* (101) surface of α-cristobalite SiO₂ with a single-silanol density of 4.9 nm⁻², etch step (*O)3Si(NH2) + HF(g) → (*O)2SiF(NH2) + *OH (HF breaking the Si-O back bond), in-plane cell area of 1.63 nm²: r2SCAN+rVV10 ΔZPE‡ (relative to the adsorbed state) -0.03 eV, ΔE_ZPE of the transition state vs. separated reactants 0.04 eV, ZPE correction to the reactant adsorption energy 0.07 eV, ΔE_ZPE for forming the product from the separated reactants 0.12 eV